Compound & Symmetry & System & Functional & Remark & Relaxed work of separation W$_{sep}$ (both surfaces combined) [J m⁻²] \\
\hline
Cu & Fm-3m & cleavage through a sheet of Os on Cu sites in the (111) plane, 4.52 Os per nm² or 1 per 4 primitive cells of the plane, neutral cell, cut between atomic planes 2.06 Å apart & PBEsol on rescaled r²SCAN geometries & not checked against measurements; may be of another magnetic state & 3.66 \\